First-principles data

When the etch step (*Ge)2(*GeH)Ge(CH3) + HCl(g) → (*Ge)2GeCl(CH3) + *GeH2 (HCl breaking the Ge-Ge dimer bond) on Ge(100)-(2×1), with one H on each dimer atom (1.28 nm² cell) is calculated with r2SCAN+rVV10, the Ge-Cl distance at the transition state (a bond that the reaction forms) is 3.23 Å, the Ge-H distance at the transition state (a bond that the reaction forms) is 1.78 Å, the scissile Cl–H bond length in the transition structure is 1.92 Å, the TS bond distance of the Ge–Ge bond cleaved in the reaction is 3.09 Å and the lower bound on the wavenumber of the unstable (imaginary) mode at the TS is 646 cm⁻¹. We ran r2SCAN+rVV10 on the etch step (*Ge)(*Si)GeCl2 + HCl(g) → (*Ge)GeCl3 + *SiH (HCl breaking the Ge-Si back bond; once the site has reacted with 1 HCl) on (100)-oriented Si$_{0.5}$Ge$_{0.5}$ with a 2×1 surface whose dimer atoms each carry one Cl (at the Ge that starts bonded to Cl at 2.17, Cl at 2.18, Si at 2.41 and Ge at 2.45 Å, whose 2.41 Å bond breaks, 1.22 nm² cell) (remark: includes the strain of a crowded layer; one random arrangement of the alloy) and found that its Ge-Cl distance at the transition state (a bond that the reaction forms) is 2.49 Å, its Si-H distance at the transition state (a bond that the reaction forms) is 1.85 Å, its scissile Cl–H bond length in the transition structure is 1.47 Å, its scissile Ge–Si bond length in the transition structure is 3.11 Å and its lower bound on the wavenumber of the unstable (imaginary) mode at the TS is 670 cm⁻¹.